DFT results

compound  space group  case  functional  remark  formation enthalpy [eV]
SSe$_{5}$Ti$_{2}$Zr  P3m1  neutral vacant S site (Va$_\text{S}$), 36 atoms per supercell, pure elements as reference  LDA  doubtful: it includes the strain energy of another functional's geometry  3.88
FeNbSe4  P-6m2  neutral Nb vacancy, 24-atom cell, from the pure elements  rev-vdW-DF2  -  4.11
tetragonal OPd  -  neutral Pd interstitial (Pd$_\text{i}$), 32-atom supercell, Pd-rich conditions  PBE  doubtful  3.09
Ge$_{2}$LaTi  Cmcm  neutral vacant Ge site (Va$_\text{Ge}$) (5-fold site), 32 atoms per supercell, pure elements as reference  PBEsol  -  3.18
SSe$_{5}$Sn$_{3}$  -  neutral vacant Sn site (Va$_\text{Sn}$) (next to 6 Se) in a sheet, 27 atoms per supercell, pure elements as reference  PET-OMat-S (machine-learned potential)  -  3.72
BaO$_{8}$PbS$_{2}$  Pmc2$_{1}$  neutral antisite Pb on the S sublattice (Pb$_\text{S}$) (site 1 of 2), 24 atoms per supercell, pure elements as reference  optB86b-vdW  doubtful: it includes the strain energy of another functional's geometry  7.54
rhombohedral B$_{4}$C  -  neutral vacant C site (Va$_\text{C}$) (2-fold site), 60-atom supercell, C-rich conditions  vdW-DF  doubtful: it includes the strain energy of another functional's geometry  -0.19
C$_{3}$Ge$_{2}$Si$_{4}$Sn  Cm  neutral vacant C site (Va$_\text{C}$) (next to 4 Si), 30 atoms per supercell, pure elements as reference  PBEsol  doubtful  -1.76
AlO$_{4}$ScZn  Imma  neutral antisite Sc on the Al sublattice (Sc$_\text{Al}$), 28 atoms per supercell, pure elements as reference  PET-OMat-S (machine-learned potential)  -  -1.05
GeHf$_{3}$O$_{8}$  C2  neutral vacant O site (Va$_\text{O}$) (site 4 of 4), 24 atoms per supercell, pure elements as reference  MACE-MPA-0+D3(BJ) (machine-learned potential)  -  4.80
3C-GaP  -  neutral vacant Ga site (Va$_\text{Ga}$), 32-atom supercell, Ga-rich conditions  PET-OMat-S+D3(BJ) (machine-learned potential)  -  4.38
MnP-type PdSi  -  neutral antisite Si on the Pd sublattice (Si$_\text{Pd}$), 32-atom supercell, Si-rich conditions  MACE-MPA-0 (machine-learned potential)  -  1.29
Al$_{3}$As$_{2}$P  I-4m2  neutral vacant Al site (Va$_\text{Al}$) (next to 4 As), 30 atoms per supercell, pure elements as reference  r2SCAN  -  4.91
VFe2Sn  Fm-3m  neutral Sn-on-Fe antisite, 32-atom cell, from the pure elements  PBEsol  not the ground state  3.37
SbTe2  P-3m1  neutral Te-on-Sb antisite, 27-atom cell, Te-rich  WC  doubtful: it includes the strain energy of another functional's geometry  -0.03
IrSi  P2$_{1}$3  neutral antisite Ir on the Si sublattice (Ir$_\text{Si}$), 32-atom supercell, Ir-rich conditions  PET-OMAD-S+D3(BJ) (machine-learned potential)  -  1.34
MoN$_{3}$W$_{2}$  Amm2  neutral antisite Mo on the W sublattice (Mo$_\text{W}$) (site 2 of 2), 30 atoms per supercell, pure elements as reference  r2SCAN  -  -0.62
AsBrTa  -  neutral vacant Ta site (Va$_\text{Ta}$) in a sheet, 36 atoms per supercell, pure elements as reference  PBE  -  0.92
CdZnO2  Pmm2  neutral Cd vacancy, under +1% of biaxial strain in the (100) plane (on the ordered crystal's own axes), 32-atom cell, from the pure elements  SevenNet-l3i5 (machine-learned potential)  -  3.98
MoTe$_{4}$W  P-6m2  neutral Cu interstitial (Cu$_\text{i}$), 24 atoms per supercell, pure elements as reference  PET-OMat-S (machine-learned potential)  doubtful: it includes the strain energy of another functional's geometry  1.66
AlAs$_{2}$In$_{2}$P  Cm  neutral antisite Al on the P sublattice (Al$_\text{P}$), 36 atoms per supercell, pure elements as reference  PBE  doubtful  2.74
HfTiB4  P6/mmm  neutral Ti vacancy, 24-atom cell, from the pure elements  r2SCAN  -  5.62
CGe$_{3}$  R3m  neutral antisite Ge on the C sublattice (Ge$_\text{C}$), 28-atom supercell, Ge-rich conditions  r2SCAN  -  0.32
IrO$_{4}$Ti  Cmmm  neutral antisite Ti on the Ir sublattice (Ti$_\text{Ir}$), 24 atoms per supercell, pure elements as reference  PBEsol  -  -6.75